{"formula": "Rb₂FeSe₂O₆", "sg": "R-3m", "xc": "DFT (r2SCAN)", "largest on-site spin moment [Bohr magnetons]": 3.599}
{"formula": "sodium tin tribromide (NaSnBr₃)", "sg": "P1", "xc": "r2SCAN+rVV10", "remark": "doubtful: it includes the strain energy of another functional's geometry", "formation energy per atom [eV atom⁻¹]": -1.36}
{"formula": "Nb₂MoIr₃Co₆", "sg": "Pmmm", "case": "ε_biax = -2.4% in the (001) plane", "xc": "DFT (PBEsol)", "mean atomic volume [Å³ per atom]": 12.2}
{"formula": "CaIn₂Sb", "sg": "P4/mmm", "xc": "HISS", "remark": "doubtful", "mean carrier speed at the Fermi energy [10⁵ m/s]": 8.022}
{"formula": "ordered SnS₀.₅Se₀.₅", "case": "2D sheet, in-plane ε_xx = ε_yy = +0.75%", "xc": "DFT (PBEsol)", "remark": "doubtful", "conduction-band effective mass [m₀]": 0.14}
{"formula": "CsNa₂Bi", "sg": "R3m", "xc": "SevenNet-0 (machine-learned potential)", "VRH shear modulus G [GPa]": 5.72, "E_VRH [GPa]": 14.38, "elastic modulus C11 [GPa]": 22.08, "elastic modulus C12 [GPa]": 8.24, "elastic modulus C13 [GPa]": 4.33, "elastic modulus C33 [GPa]": 13.98}
{"formula": "Ta₈Pt", "sg": "I4/mmm", "xc": "SCAN+rVV10", "density of electronic states g(E) within roughly 0.2 eV on either side of the Fermi level [states/eV per atom]": 0.741}
{"formula": "KNCO", "sg": "R3m", "xc": "GW (G0W0 from r2SCAN)", "calculated bandgap energy [eV]": 7.79}